{"compound": "unpassivated, adsorbate-free Ge(001) surface, 2×1", "system": "reaction SnCl2(g) → SnCl2* (addition to dangling bonds; the Sn atom bridges the two sites) at the two atoms of one dimer (bare Ge and bare Ge), 2.56 nm² cell", "method": "r2SCAN+rVV10", "smaller of the two new tin–germanium bond lengths in the product structure [Å]": 2.67, "interatomic distance of the longer of the two new Sn-Ge bonds after the reaction [Å]": 2.70}